Computed values

With r2SCAN, we obtain for monoclinic FeCaO2Cl (space group C2/m) a mean interatomic distance between chlorine and its 4 nearest neighbouring atoms of 2.919 angstrom.

Calculations on orthorhombic SnNa2I3Cl (space group Amm2) with PBEsol yield a mean interatomic distance between chlorine and its 4 nearest neighbouring atoms of 2.840 angstrom.